Computed values

Antisite disorder in CoAl (Pm-3m) (long-range order parameter 0.00, where 1 is ordered and 0 random, begun with parallel moments, atoms at rest, averaged over directions) was studied in PBEsol + Kubo-Greenwood (remark: not checked against measurements; the lattice partly rebuilt itself on relaxing; a cell changed shape, which a film might not allow), where its spin-resolved residual resistivity for spin aligned with the starting magnetization equals 240 μΩ-cm and its spin-resolved residual resistivity for spin opposite to the starting magnetization equals 400 μΩ-cm.
Anti-site disordering in cubic CoSi2 (cobalt disilicide) (Fm-3m, cubic) (chemical long-range order 0.74 (1 ordered, 0 random), started with aligned moments, static atoms, averaged over all directions) was studied in r2SCAN + Kubo-Greenwood on PBEsol geometries (remark: not checked against measurements; not fully relaxed; this functional tends to overestimate metals' moments), where its spin-resolved residual resistivity for spin aligned with the starting magnetization equals 220 μΩ-cm and its spin-resolved residual resistivity for spin opposite to the starting magnetization equals 430 μΩ-cm.
Random vacancies on the Si sublattice of tetragonal FeSi2 (iron disilicide) (P4/mmm, tetragonal) (orientational average without atomic motion, starting from ferromagnetic order, defects on 9% of silicon positions or 6.2 out of 100 sites in the crystal) was studied in LDA + Kubo-Greenwood on PBEsol geometries (remark: may be somewhat high, as the method gives the perfect crystal a resistivity too; the host has few or slow carriers, so it may be off severalfold; not fully relaxed), where its spin-resolved residual resistivity for spin aligned with the starting magnetization equals 280 μΩ-cm and its spin-resolved residual resistivity for spin opposite to the starting magnetization equals 310 μΩ-cm.
Within LDA + Kubo-Greenwood on PBEsol geometries, anti-site disordering in orthorhombic Co2Si (dicobalt silicide) (Pnma, orthorhombic) (chemical long-range order 0.91 (1 ordered, 0 random), started with aligned moments, static atoms, averaged over all directions) (remark: not checked against measurements; may be somewhat high, as the method gives the perfect crystal a resistivity too; unreliable and perhaps mostly an artifact, as the method gives even the perfect crystal a sizable resistivity; the host has few or slow carriers, so it may be off severalfold; any ferromagnetism of this host is weak, and may not be real) is found to have a spin-resolved residual resistivity for spin aligned with the starting magnetization of 210 μΩ-cm and a spin-resolved residual resistivity for spin opposite to the starting magnetization of 380 μΩ-cm.